When Al$_2$CTe(11$\bar{2}$0) surface [R3m, rhombohedral] (slab thickness = 5.4 Å) is calculated with HSEsol, the electron affinity is 4.03 eV.

We ran r2SCAN on a neutral vacant Te site (3-fold site) in a sheet of ordered Bi$_2$Te$_{1.5}$Se$_{1.5}$ (supercell size: 20 atoms) (remark: doubtful) and found that its electron affinity is 4.52 eV.

We ran HSE06@PBE on the (001) surface plane of low cristobalite (silica) (slab thickness = 7.1 Å) and found that its electron affinity is 4.07 eV. Measurements on SiO2 (amorphous) find an electron affinity of 0.9 eV (300 K, approximate).

We ran PBE on hafnium oxysulfide(001) surface [P2$_1$3, cubic] (slab thickness = 11.3 Å) and found that its electron affinity is 2.92 eV.

We ran PBE on MgLa$_2$TiO$_6$(11$\bar{2}$0) surface [R$\bar{3}$, rhombohedral] (slab thickness = 5.6 Å) and found that its electron affinity is 2.30 eV.

We ran LDA on monoclinic hafnia(010) surface [P2$_1$/c, monoclinic] (slab thickness = 10.3 Å) and found that its electron affinity is 1.59 eV. Experiment gives HfO2 (phase not stated) an electron affinity of 2.5 eV.

We ran PBE+D3(BJ) on θ-aluminum oxide(100) surface [C2/m, monoclinic] (slab thickness = 22.7 Å) and found that its electron affinity is 2.19 eV. When Al2O3 (amorphous) is measured, the electron affinity is 3 eV.

We ran MS2 on a (110) film of InN (about 11 Å thick, with Ga for the outermost In) and found that its electron affinity is 5.18 eV.

We ran r2SCAN+D3(BJ) on InAl$_2$As$_2$Sb(100) surface [Imm2, orthorhombic] (slab thickness = 8.4 Å) and found that its electron affinity is 4.01 eV.

When a (110) surface slab of magnesium telluride (roughly 12 angstroms thick) is calculated with HSE06@PBE, the electron affinity is 3.92 eV.

When a 2D sheet of ordered AlSe$_{0.5}$S$_{0.5}$ is calculated with PBE+D3 (remark: doubtful), the electron affinity is 3.92 eV.

When a 2D sheet of lead telluride is calculated with PBE, the electron affinity is 3.35 eV.

We ran HSE06@PBE on a 2D sheet of ordered GeS$_{0.5}$Se$_{0.5}$ [Pmc2$_1$, orthorhombic] (2-layer stack) (remark: doubtful) and found that its electron affinity is 3.21 eV.

We ran HSE06@PBE on ordered In$_{0.25}$Ga$_{0.75}$N(010) surface [Cm, monoclinic] (slab thickness = 6.5 Å) and found that its electron affinity is 4.09 eV.

When the (100) surface of TiSiO4 [Cmmm] (9.4 Å film) is calculated with r2SCAN, the electron affinity is 6.73 eV.

When the (010) surface of HfZrO4 [Pc] (15.7 Å film) is calculated with PBE, the electron affinity is 3.64 eV.